First-principles data

compound, case, functional, remark, result
α-cristobalite SiO2(101) surface with 4.9 single silanol groups per nm², "band of the O-H stretch of OH bonded to Si (one mode per cell) at the reacting site after the step O-H* + MoCl5 → O-MoCl4* + HCl, cell area 1.6 nm²", PBEsol, not checked against measurements; the product may have lower forms, infrared intensity per cell for polarization perpendicular to the surface 8.2 km/mol
interstitial O near the interface of Hf0.5Zr0.5O2/SiO2 on Si(001), "1.5 Å into the amorphous SiO2 from interface 3, the second interface of SiO2 with Hf0.5Zr0.5O2, bonded to 1 O + 1 Si at charge 0, bonded to 2 Si at charge -2", HSE06, one site in one model; not converged with the cell's size; this method missed its lab check, defect effective U parameter centered on charge state -1 -1.02 eV
"(Li, Si)-codoped GaN in the rocksalt structure (2.08% and 4.17% of cation sites, respectively)", "cell and ions relaxed to zero stress, single Ga45Si2LiN48 SQS cell", r²SCAN+rVV10, -, average effective coordination number of Ga 5.9; average bond length of Ga 2.099 Å; average effective coordination number of Li 6.0; average bond length of Li 2.209 Å; average effective coordination number of Si 6.0; average bond length of Si 1.950 Å
gas-phase ligand exchange between ZrH3Cl and BH3 to form ZrH4 and BH2Cl, -, CCSD(T)//ωB97X-D3(BJ), not checked against measurements, enthalpy change of the reaction at 298 K 131.7 kJ mol⁻¹